First-principles data

Sr2ScAg4Ge3 (P-4m2) by HSE06 => density of states within about 0.4 eV of the Fermi energy 0.366 states/eV per atom
Sr4Sn3Ge (Pmm2) by LDA => density of states within about 0.4 eV of the Fermi energy 0.434 states/eV per atom
Sc3IrO7 (C2221) by PBEsol (remark: not the ground state) => density of states within about 0.4 eV of the Fermi energy 0.390 states/eV per atom, degree of spin polarisation around E_F -13.34 %, largest on-site spin moment 0.764 μB
Ba3ScFe2O9 (P-3m1), neutral O vacancy (next to 1 Fe), 30-atom cell by r2SCAN+rVV10 => density of states within about 0.4 eV of the Fermi energy 0.056 states/eV per atom, degree of spin polarisation around E_F 79.03 %, net μ_spin per cell 16 μB, largest on-site spin moment 3.634 μB
Ir3Rh3Pt (R-3) by PBEsol => density of states within about 0.4 eV of the Fermi energy 1.170 states/eV per atom, VRH shear modulus G 189.7 GPa, Young's modulus (Voigt–Reuss–Hill average) 478.2 GPa, stiffness matrix element C11 608.2 GPa, stiffness matrix element C12 208.8 GPa, stiffness matrix element C13 183.6 GPa
Ba3CaIr2O9 (P-3m1) by LDA => density of states within about 0.4 eV of the Fermi energy 0.634 states/eV per atom, largest on-site spin moment 0.001 μB
ZrNb3CN3 (P3m1), neutral C antisite on the N site (site 1 of 3), calculated in a cell of 32 atoms by TM => density of states within about 0.4 eV of the Fermi energy 0.388 states/eV per atom
La2ZrPd9 (P4/mmm) by SG4 => density of states within about 0.4 eV of the Fermi energy 0.244 states/eV per atom